compound & symmetry & system & method & lattice thermal conductivity within one 100 nm grain (a) [W/(m K)] & lattice thermal conductivity within one 100 nm grain (b) [W/(m K)] & lattice thermal conductivity within one 100 nm grain (c) [W/(m K)] \\
\hline
EuIBr & Pnma & calculated at 300 K & r2SCAN+rVV10 & 0.77 & 0.75 & 0.70 \\
platinum(II) sulfate (PtSO$_4$) & P4$_2$/m & calculated at 300 K & DFT-r2SCAN & 10 & 10 & 12 \\
Ca$_2$AgF$_6$ & P$\bar{1}$ & calculated at 300 K & DFT-r2SCAN & 2.3 & 2.4 & 2.7 \\
KNaLaTaO$_5$ & P4/nmm & calculated at 300 K & DFT-r2SCAN & 2.3 & 2.3 & 1.4 \\
Ba$_4$CaSe$_5$ & R$\bar{3}$m & calculated at 300 K & r2SCAN+rVV10 & 3.0 & 3.0 & 2.3 \\
Sr-åkermanite (Sr2MgSi2O7) & P-421m & at 300 K & DFT-r2SCAN & 2.4 & 2.4 & 1.7 \\
BaGd2S4 & Pnma & at 600 K & r2SCAN+rVV10 & 0.90 & 1.9 & 1.1 \\
silver gallium germanium sulfide (AgGaGeS$_4$) & I$\bar{4}$ & calculated at 300 K & DFT-r2SCAN & 1.5 & 1.5 & 1.8 \\
monoclinic FeNbO4 & P2/c & at 300 K & r2SCAN+U & 5.9 & 3.9 & 7.0 \\
NaSmS$_2$ & R$\bar{3}$m & calculated at 300 K & DFT-r2SCAN & 3.5 & 3.5 & 1.0 \\
MgCdSe$_2$ & I$\bar{4}$2d & calculated at 300 K & r2SCAN+rVV10 & 2.6 & 2.6 & 2.5 \\
BeSiAsP & I2$_1$2$_1$2$_1$ & calculated at 600 K & DFT-r2SCAN & 16 & 17 & 11 \\